| formula | case | method | remark | result |
|---|---|---|---|---|
| gaseous Ga(tBu) | name: (tert-butyl)gallium | r2SCAN-D4//ωB97X-D3(BJ) | this method's mean absolute error is over its lab check's limit | vertical ionization energy 7.01 eV |
| gaseous CO2 | name: carbon dioxide | CCSD(T)//ωB97X-D3(BJ) | - | vertical ionization energy 13.85 eV; adiabatic ionization energy 13.73 eV |
| gaseous SiH2FBr | name: bromofluorosilane | ωB97M-V//ωB97X-D3(BJ) | - | vertical ionization energy 11.15 eV; adiabatic ionization energy 10.77 eV |
| gaseous Sr(O2CH)2 | name: bis(formato)strontium | CCSD(T)//ωB97X-D3(BJ) | not checked against measurements | vertical ionization energy 10.65 eV; adiabatic ionization energy (the cation is rearranged) 9.69 eV; adiabatic electron affinity 0.46 eV; anion vertical detachment energy 0.75 eV |
| gaseous BOCl2 | name: dichlorooxoboron | B2GP-PLYP-D3(BJ)//ωB97X-D3(BJ) | not checked against measurements; not a one-electron transition, so may not be a spectrum's first strong band | vertical ionization energy 12.19 eV |
| gaseous GaMe2(AsH3) | name: (arsine)dimethylgallium | CCSD(T)//ωB97X-D3(BJ) | not checked against measurements | vertical ionization energy 6.19 eV; adiabatic ionization energy 5.27 eV; vertical electron affinity 0.49 eV; adiabatic electron affinity 0.99 eV; anion vertical detachment energy 1.30 eV |
| gaseous Cu(acac)(PH3) | name: (acetylacetonato)(phosphine)copper | B2GP-PLYP-D3(BJ)//ωB97X-D3(BJ) | not checked against measurements; the double hybrid and the other functionals disagree | vertical ionization energy 8.65 eV; adiabatic ionization energy 7.90 eV |
| gaseous TiCl2I | name: dichloroiodotitanium | PBE0-D3(BJ)//ωB97X-D3(BJ) | - | vertical ionization energy 8.89 eV |
| gaseous LaMe | name: methyllanthanum | ωB97M-V//ωB97X-D3(BJ) | not checked against measurements; not a one-electron transition, so may not be a spectrum's first strong band | vertical ionization energy 5.40 eV |
| gaseous InMe2(NEt2) | name: (diethylamido)dimethylindium | ωB97M-V//ωB97X-D3(BJ) | not checked against measurements | vertical ionization energy 7.33 eV; adiabatic ionization energy 6.74 eV; adiabatic electron affinity 0.32 eV; anion vertical detachment energy 1.11 eV |
| gaseous SeF6 | name: selenium hexafluoride | ωB97M-V//ωB97X-D3(BJ) | not checked against measurements; unsure, as CCSD(T) disagrees | vertical ionization energy 15.58 eV; vertical electron affinity 1.60 eV; anion vertical detachment energy 4.58 eV |
| gaseous SeH(CF3) | name: hydrido(trifluoromethyl)selenium | PBE0-D3(BJ)//ωB97X-D3(BJ) | - | vertical ionization energy 10.14 eV |